First-principles data

Compound  Symmetry  Case  Theory  Remark  Result
GeBiSbTe4  R3m  -  LDA  -  K0 43 GPa
AlBN2  Cm, #8  neutral B vacancy (site 2 of 3), 36-atom cell, from the pure elements  PBE+D3(BJ)  doubtful  E_form 7.56 eV
Mo3CrS4Se4  P3m1  Sb substituting for Mo (next to 6 S), 1 in 9  r²SCAN+rVV10  -  computed ε(lowest unoccupied) − ε(highest occupied) 0.000 eV
galena (lead sulphide)  -  (110) surface, 12.7 Å film  PBE  -  average distance from each atom to its closest neighbor 2.778 angstrom; film thickness (nucleus to nucleus) 10.79 angstrom; minimum atomic pair distance r_min 2.762 angstrom
TiMoCN  P3m1  In substituting for Mo, 1 in 9  r2SCAN  -  density of states within about 0.4 eV of the Fermi energy 0.483 states/eV per atom
HfTi2VO8  Pm  -  PBEsol  -  a-axis lattice constant 6.005 angstrom; unit cell dimension b 3.772 angstrom; unit-cell parameter c 9.078 angstrom; D_calc 3.661 g/cc; average distance from each atom to its closest neighbor 1.835 angstrom; β (conventional cell) 91.39 °
NbPSe  C2/m, #12  -  PBEsol  -  a-axis lattice constant 5.902 angstrom; unit cell dimension b 12.38 angstrom; unit-cell parameter c 3.424 angstrom; D_calc 6.608 g/cc; average distance from each atom to its closest neighbor 2.507 angstrom; mean Se–neighbor distance (4 nearest neighbors) 2.705 angstrom
Ti4Nb2C3N3  Pm  -  PBEsol  -  a-axis lattice constant 5.283 angstrom; unit cell dimension b 3.042 angstrom; unit-cell parameter c 7.478 angstrom; β (conventional cell) 90.08 °